Calculated properties

According to r²SCAN, the (10$\bar{1}$4) surface plane of HoAl$_{3}$ (space group R$\bar{3}$m, rhombohedral) has a surface energy of 1.34 J/m2.
At the r²SCAN level, the (11$\bar{2}$0) surface plane of BaAg$_{2}$Al$_{3}$ (space group P6/mmm, hexagonal) shows a surface energy of 0.80 J/m2.
At the r2SCAN+rVV10 level, the (001) surface plane of HgZn$_{4}$BeTe$_{6}$ (space group P$\bar{4}$2$_{1}$m, tetragonal) shows a surface energy of 0.49 J/m2.
At the r²SCAN level, the (01$\bar{1}$2) surface plane of LuAgS$_{2}$ (space group R$\bar{3}$m, rhombohedral) (remark: perhaps lowered by a distortion) shows a surface energy of 0.44 J/m2.
According to r²SCAN, the (11$\bar{2}$2) surface plane of La$_{3}$Th$_{2}$Si$_{3}$C (space group P6$_{3}$/mcm, hexagonal) has a surface energy of 0.97 J/m2.
According to r²SCAN, the (10$\bar{1}$1) surface plane of Ti$_{3}$TaO$_{2}$ (space group P$\bar{6}$m2, hexagonal) has a surface energy of 2.21 J/m2.
At the r2SCAN+rVV10 level, the (210) surface of TiSb2 (space group Pnma) shows a surface energy of 0.81 J/m2.
At the r²SCAN level, the (110) surface plane of pyrochlore Er$_{2}$V$_{2}$O$_{7}$ shows a surface energy of 1.21 J/m2.
At the r2SCAN+D4 level, the (001) surface plane of GaGe$_{2}$Si$_{15}$Te$_{2}$ (space group Cmc2$_{1}$, orthorhombic) shows a surface energy of 0.12 J/m2.
According to r²SCAN, the (11$\bar{2}$0) surface plane of CuAu$_{3}$Be$_{4}$ (space group R3, rhombohedral) has a surface energy of 1.35 J/m2.
At the r2SCAN+rVV10 level, the (102) surface plane of Y$_{2}$Mg$_{3}$ONSe$_{3}$Br (space group P2$_{1}$/m, monoclinic) (remark: may be polar) shows a surface energy of 0.84 J/m2.
At the r2SCAN+U level, the (110) surface plane of Mg$_{4}$InV$_{3}$P$_{16}$O$_{48}$ (space group P$\bar{1}$, triclinic) (remark: may be polar) shows a surface energy of 0.61 J/m2.
According to r2SCAN+U+rVV10, the (10-11) surface of Rb2TiF6 (space group P-3m1) has a surface energy of 0.30 J/m2.
At the r2SCAN+rVV10 level, the (010) surface plane of Ba$_{8}$Ga$_{3}$ (space group C2/m, monoclinic) shows a surface energy of 0.52 J/m2.
According to r2SCAN+rVV10, the (001) surface of NaMg2GaTe4 (space group C2/m) has a surface energy of 0.23 J/m2.
At the r²SCAN level, the (001) surface plane of Ba$_{4}$Hf$_{3}$Nb$_{4}$O$_{15}$ (space group P4/mmm, tetragonal) (alternative slab cut) shows a surface energy of 1.23 J/m2.